A gallium dopant on a zinc site (Ga_{Zn}) in magnesium zinc chloride (MgZnCl4) (C2/m, No. 12) (Ga doping level: 16.7%) was studied in PBE+D3(BJ), where its cell parameter a equals 11.88 angstrom, its lattice parameter b equals 3.602 angstrom, its unit-cell parameter c equals 6.234 angstrom, its average distance from the impurity site to the 6 nearest atoms equals 2.591 angstrom and its change in average atomic volume equals 1.185 %.